interstitial N at the coincidence interface of NiAl(110) with Ta-terminated WC-type TaN(0001) (one solute atom per 1.51 nm², matched at 13:20 surface cells, rotated by 16.1°, TaN strained by 1.5% and -0.6%) was studied in RPBE (remark: not checked against measurements; an idealized interface, with no sites tried inside the TaN), where its segregation energy from an interstitial site in bulk NiAl (negative if bound) (most stable site) equals -2.65 eV.